DFT results

lanthanum nickel borocarbide (LaNi$_{2}$B$_{2}$C) (No. 139) by r2SCAN meta-GGA → F$_{vib}$(50 K) 67 meV atom⁻¹, F$_{vib}$(100 K) 65 meV atom⁻¹, F$_{vib}$(200 K) 55 meV atom⁻¹, F$_{vib}$(298 K) 36 meV atom⁻¹, F$_{vib}$(600 K) -56 meV atom⁻¹, F$_{vib}$(1000 K) -233 meV atom⁻¹
rhombohedral diantimony tritelluride (No. 166) by r2SCAN+rVV10 → F$_{vib}$(50 K) 15 meV atom⁻¹, F$_{vib}$(100 K) 6 meV atom⁻¹, F$_{vib}$(200 K) -26 meV atom⁻¹, F$_{vib}$(298 K) -71 meV atom⁻¹, F$_{vib}$(600 K) -252 meV atom⁻¹, F$_{vib}$(1000 K) -552 meV atom⁻¹